At the DFT (r2SCAN) level, WRu3Si2 [P21/m] shows a G-modulus of 104 GPa and a Young's modulus (Y) of 276 GPa.